First-principles data

Co7Mo2WNb3 [R3m], silver incorporated on the molybdenum sublattice (8-fold site), 1/8 substitution
functional: GGA-PBEsol
spin polarization near the Fermi level: -1.68 %
maximum spin magnetic moment on a single atom: 0.394 μ_B